{"compound": "ordered Zr0.2Ti0.8N", "space_group": "R-3m", "system": "B_N center (site 1 of 3), dopant: B, 5%", "method": "GGA-PBEsol", "DOS near EF (about ±0.4 eV) [states/eV per atom]": 0.374}
{"compound": "In2NSb(11-20)", "space_group": "R3m", "system": "5.8-Å-thick slab", "method": "GGA-PBEsol", "surface formation energy [J m⁻²]": 0.39}
{"compound": "HfTiN", "space_group": "Cmmm", "system": "neutral N vacancy (next to 2 Hf and 4 Ti), 24-atom cell, from the pure elements", "method": "GGA-PBE", "formation energy E_f [eV]": 3.97}
{"compound": "HfSnSe4", "system": "two-dimensional crystal", "method": "GGA-PBEsol", "WF [eV]": 5.86}
{"compound": "TiNbSi2", "space_group": "Immm", "method": "GGA-PBE", "DOS near EF (about ±0.2 eV) [states/eV per atom]": 0.489, "mean Fermi velocity ⟨vF⟩ [10⁵ m/s]": 5.252}
{"compound": "WMoN", "space_group": "I-4m2", "system": "V_Mo^0 center, 30-atom supercell", "method": "r²SCAN", "DOS near EF (about ±0.4 eV) [states/eV per atom]": 0.474}
{"compound": "zinc-blende SnC(1 1 0)", "system": "slab thickness 7.1 Å, H-passivated", "method": "HSE06@PBE", "electron affinity (EA) [eV]": 2.11}
{"compound": "Sn2GeSi", "space_group": "R3m", "system": "(11-20) surface, 8.6 Å film, hydrogen-capped", "method": "HSEsol", "IP [eV]": 4.92}
{"compound": "ZrPtGe2(1 0 0)", "space_group": "Pmn21", "system": "6.2-Å-thick slab", "method": "GGA-PBE", "WF [eV]": 4.35}
{"compound": "K3NaBa2Sn2O8", "space_group": "P1", "method": "LAK", "remark": "doubtful: it includes the strain energy of another functional's geometry", "formation energy [eV per atom]": -2.00}
{"compound": "CuSc", "space_group": "Cmcm", "method": "GGA-PBEsol", "cell length a [Å]": 3.234, "unit-cell edge length b [Å]": 9.876, "unit-cell edge length c [Å]": 4.280, "crystallographic density Dx [g/cm^3]": 5.272, "average nearest-neighbour interatomic distance [Å]": 2.651, "shortest interatomic distance [Å]": 2.607}
{"compound": "PbFe2S3", "space_group": "Cmcm", "method": "SevenNet-0 (machine-learned potential)", "remark": "doubtful: it relaxed to a cell whose proportions differ from the given one's by over 8%", "formation energy [eV per atom]": -0.41}